DFT results

r2SCAN-D4 predicts that Zn-ZIF with H at the 2-position and Br at the 4- and 5-positions of the linker has a largest sphere that fits of 8.61 Å.